isolated neutral O–Cs diatomic system, classical trajectories on the repulsive branch of the lowest potential curve found, Cs impinging on stationary O, laboratory impact energy; scalar-relativistic r2SCAN (remark: not checked against measurements); nuclear stopping cross section (at 931 eV) 565 eV Å²; nuclear stopping cross section (at 2792 eV) 1040 eV Å²; nuclear stopping cross section (at 9307 eV) 1670 eV Å²; nuclear stopping cross section (at 27921 eV) 2290 eV Å²
amorphous InGaZnO4, O atom (bonded to 2 Ga and 2 Zn at 1.82 to 2.27 Å), defect-free quenched configuration #2; r²SCAN (remark: such values missed their lab check; a learned potential made the glass); quadrupole coupling C_Q of ¹⁷O 4.31 MHz; field-gradient asymmetry η 0.56
the reaction Ta(HF)NF2* → TaNF2* + HF* on N-terminated ε-TaN(10-11); rev-vdW-DF2 (remark: freeing the products takes more than this barrier; a reactant or product has no intact minimum; further bonds break past the saddle); Ta-F distance in the transition state (breaking bond) 3.12 Å; magnitude of the transition state's imaginary frequency (rigid slab) 53 cm-1; net Bader charge on the adsorbate in the transition state -0.58 e; zero-point correction to the forward barrier -0.02 eV
clean Ru(0001), Cl atom (bonded to Nb) of intact adsorbed NbCl5, coverage 0.99 × 10¹⁴ cm⁻²; RPBE ΔSCF on r2SCAN+rVV10 geometries (remark: not checked against measurements; a charge-transfer final state, so the main line may lie higher); core-level Cl 2p3/2 binding-energy shift (relative to Cl bonded to Nb in gaseous NbCl5, 2.27 Å from its heavy neighbour, after adding the adsorbate-free surface's work function) -3.60 eV
O_i near the a-Al2O3/a-InGaZnO4 interface, z = 2.3 Å into a-InGaZnO4 (z = 0 at interface 1), nearest bonded atoms 2 O at q = +2, 2 Ga and 1 Zn at q = -2; HSE06 (remark: one site in one model; the defect moves or rebonds away from this site); net spin moment (charge state -2) 0.00 μB; length of the O atom's shortest bond, to Ga (charge state -2) 1.803 Å; intrinsic atomic orbital (IAO) charge of the O atom (charge state -2) -0.91 e
gas-phase dissociative ionization e⁻ + SbHMe → SbMe⁺ + H + 2 e⁻; PBE0-D3(BJ)//ωB97X-D3(BJ) (remark: not checked against measurements); thermochemical threshold energy at 0 K 10.53 eV
the aqueous cleavage of the Ga-As bond of Ga(OH)2(H2O)-AsH2 (a cluster model of GaAs) by HF, 3 further explicit waters, etchant at 1 mol/L, a path on which the metal first binds the new group; LC-ωPBE-D3(BJ)/SMD//B3LYP-D4 (remark: this method missed its lab check; includes the metal's uptake of water; the metal may hold too few waters); Gibbs energy of the reactant complex relative to the separated reactants (25 °C) -9.5 kJ/mol; Gibbs energy of the first transition state relative to the separated reactants (Ga-F forms, 25 °C) 36.4 kJ/mol; Gibbs energy of the first intermediate relative to the separated reactants (with the bond whole and a new group other than water on the metal, 25 °C) -27.6 kJ/mol; Gibbs energy of the second transition state relative to the separated reactants (H transfer, 25 °C) 38.9 kJ/mol; Gibbs energy of the second intermediate relative to the separated reactants (with the bond whole and a new group other than water on the metal, 25 °C) -4.6 kJ/mol; Gibbs energy of the third transition state relative to the separated reactants (Ga-As breaks, 25 °C) 0.2 kJ/mol
F in place of one Co atom 3.8 Å below the Co/Si-terminated CoSi2(110) surface, F relaxes off the site; RPBE on rescaled rev-vdW-DF2 geometries (remark: the same calculation in rev-vdW-DF2 missed its lab check on pure metals); substitution energy (F taken from gaseous HF minus ½ H2, Co returned to ferromagnetic solid Co) 2.77 eV
SiGe (F-43m) at a substitutional Sb doping level of 8.7×10²⁰ cm⁻³ (Si-site dopant fraction x = 3.7%), ordered alloy supercell, periodic charge-neutral doping, pristine r2SCAN lattice constants, SOC not included; LAK on r2SCAN geometries (remark: not checked against measurements); energy of the conduction valley at L relative to the band edge (undoped host) 0.451 eV; change on doping in the energy of the conduction valley at L relative to the band edge -0.006 eV
isolated neutral Cu–Kr diatomic system, lowest electronic state located, positive if the negative end points away from Kr; scalar-relativistic r2SCAN; dipole moment (0.6 Å apart) 1.45 D; dipole moment (0.7 Å apart) 0.77 D; dipole moment (0.8 Å apart) 0.96 D; dipole moment (0.9 Å apart) 1.77 D; dipole moment (1 Å apart) 2.06 D; dipole moment (1.1 Å apart) 2.19 D
aminated monoclinic HfO2(001), with 3.8 bridging NH2 and 3.8 bridging OH per nm², band of the O-H stretch of hydrogen-bonded OH bonded to two Hf (4 modes per cell), slab model with a cell area of 1.1 nm²; PBEsol (remark: not checked against measurements); infrared intensity (per cell, field normal to the surface) 4.6 km/mol
Y2CoGa8 [P4/mmm], structure optimized with r2SCAN; LAK + Boltzmann transport with a constant mean free path (remark: the same calculation in r2SCAN missed its lab check; so anisotropic that a polycrystal's value can lie far from the mean); ordinary weak-field Hall coefficient at 295 K (negative if electron-like) (field along a) -3.52 ×10⁻¹⁰ m³/C; ordinary weak-field Hall coefficient at 295 K (negative if electron-like) (field along c) -2.98 ×10⁻¹⁰ m³/C; ordinary weak-field Hall coefficient at 295 K (negative if electron-like) (averaged over directions) -3.34 ×10⁻¹⁰ m³/C
amorphous Ga-Zn oxide (Ga:Zn = 5:1); r²SCAN (remark: a learned potential made the glass); share of O atoms with coordination number 2 2 %; share of O atoms with coordination number 3 85 %; share of O atoms with coordination number 4 13 %; share of O atoms with coordination number 5 0 %
clean RuAl(110) surface, surface Ru atom (bonded to 6 Al and 4 Ru, and to P of the adsorbate; 0.1 Å above the adsorbate-free surface's top heavy atom) beside intact adsorbed PCl3, coverage 1.00 × 10¹⁴ cm⁻²; r2SCAN ΔSCF on r2SCAN+rVV10 geometries (remark: its lab check passed, but had no case like this; at best metastable, as a reacted form is lower); core-level Ru 3d5/2 binding-energy shift (relative to the substrate's own line) 0.45 eV; initial-state part of the Ru 3d5/2 shift (relative to the substrate's own line) 0.35 eV; final-state (screening) part of the Ru 3d5/2 shift (relative to the substrate's own line) 0.10 eV
gaseous SeHEt; PBE0-D3(BJ); Se-H distance (centre to ligand) 1.467 Å; Se-C distance (centre to ligand) 1.957 Å; intrinsic atomic orbital charge on the central Se -0.04 e; Bader charge on the central Se 0.15 e
gaseous TiH3Cl, name: chlorotrihydridotitanium; ωB97M-V//ωB97X-D3(BJ) (remark: not checked against measurements); vertical ionization energy 11.52 eV; adiabatic ionization energy (the cation is rearranged) 7.72 eV; vertical electron affinity 1.66 eV; adiabatic electron affinity 2.11 eV; anion vertical detachment energy 2.41 eV